{"compound": "PtSiTi", "space_group": "F-43m, No. 216", "method": "GGA-PBE", "bulk modulus K [GPa]": 165}
{"compound": "Cd3S3SeZn", "space_group": "P3m1, No. 156", "method": "PET-OMat-S (machine-learned potential)", "bulk modulus K [GPa]": 53}
{"compound": "MgZn2O3", "space_group": "P63mc", "system": "on the lattice of CdZn2O3", "method": "GGA-PBEsol", "bulk modulus K [GPa]": 85}
{"compound": "InNi2PTi2", "space_group": "R3m, No. 160", "method": "GGA-PBE", "bulk modulus K [GPa]": 134}